Computed values

1. TiAgAl5 [P4/mmm]: PBEsol formation energy per atom -0.1 eV per atom
2. ordered Sn<sub>0.5</sub>Ge<sub>0.5</sub>Pb<sub>2</sub> [P3m1, trigonal]: PBEsol formation energy per atom 0.3 eV per atom
3. intermetallic Sr<sub>2</sub>AuIn<sub>3</sub> [Cm, monoclinic]: PBEsol formation energy per atom -0.6 eV per atom
4. lithium gold iodide Li<sub>2</sub>AuI [Fm-3m, cubic]: PBEsol formation energy per atom -0.6 eV per atom
5. intermetallic Hg<sub>4</sub>Ag<sub>3</sub> [I4/mmm, tetragonal]: HSE06 formation energy per atom 0.0 eV per atom; vs experimental value: Hg4Ag3 (phase not stated): formation enthalpy -0.7 kcal/mol
6. Pb4SnTe5 [Immm]: PET-OMAD-S (machine-learned potential) formation energy per atom -0.4 eV per atom
7. ordered Ba<sub>0.5</sub>Ca<sub>0.5</sub>MoO<sub>4</sub> [I-4, tetragonal]: WC formation energy per atom -2.6 eV per atom
8. Tl<sub>2</sub>HSBr [P2<sub>1</sub>/m, monoclinic]: r²SCAN formation energy per atom -0.6 eV per atom